Simulation summary

crystal  case  functional  remark  reaction energy for separately adsorbed reactants and products [eV]
the reaction CH3OH* → CH3O* + H* on Ir(111) precovered with 7.8 Cl per nm²  1.03 nm² cell  optB88-vdW//rev-vdW-DF2  not checked against measurements; the layer rearranges into a higher form than its reference, and a lower one may exist; the search may have missed a lower arrangement of the layer  0.95